[r²SCAN] AlCdSbTe (P3m1, #156): ε_elec from r2SCAN = 8.79